formula	symmetry	case	method	remark	surface energy [J m-2]
hexagonal V$_4$AuC$_2$S	#187	(11-20) slab, 4.5 Å thick film	r2SCAN meta-GGA	-	2.15
orthorhombic Cu$_2$HgGeSe$_2$Te$_2$	#42	(110) slab, 8.9 Å thick film	r²SCAN+SOC	doubtful: it includes the strain energy of another functional's geometry	0.47
tetragonal BaRh$_2$Zn$_2$	#139	(100) slab, 4.5 Å thick film	HISS	doubtful: it includes the strain energy of another functional's geometry	0.98
AgCd2GaS4	I-42m	(100) surface, 5.7 Å film	HSE06 hybrid DFT	-	0.62
tetragonal FePdNi	#107	(100) slab, 5.2 Å thick film	GGA-PBEsol	-	2.31
Y3CuGa2Al3	P-62m	(10-10) surface, 17.9 Å film	HSEsol	doubtful: it includes the strain energy of another functional's geometry	1.47
trigonal Zr$_3$NbGa$_2$C$_2$	#156	(11-20) slab, 6.5 Å thick film	PET-OMAD-S (machine-learned potential)	-	2.06
hexagonal TiPdIn	#189	(10-10) slab, 4.4 Å thick film	HSE06 hybrid DFT	doubtful: it includes the strain energy of another functional's geometry	1.38
cubic CoNiAs	#216	(110) slab, 7.6 Å thick film	HSE06 hybrid DFT	doubtful: it includes the strain energy of another functional's geometry	1.44
tetragonal Ti$_4$CuGa$_5$	#83	(110) slab, 8.8 Å thick film	DFT-LDA	doubtful: it includes the strain energy of another functional's geometry	2.23
monoclinic SrAgTaS$_4$	#11	(100) slab, 11.8 Å thick film	r2SCAN meta-GGA	-	0.52
tetragonal bismuth cuprate (Bi$_2$CuO$_4$)	#139	(100) slab, 9.8 Å thick film	r2SCAN meta-GGA	-	0.75
tetragonal Ag$_4$Zn$_5$	#139	(100) slab, 8.2 Å thick film	GGA-PBEsol	-	1.15
rhombohedral LaIrAs$_2$	#166	(11-20) slab, 6.1 Å thick film	GGA-PBEsol	-	1.28
In5P3Sb2	C2	(100) surface, 14.5 Å film	r2SCAN meta-GGA	-	0.79
tetragonal ScAg$_2$Zn	#99	(110) slab, 7.0 Å thick film	HSE06 hybrid DFT	doubtful: it includes the strain energy of another functional's geometry	1.02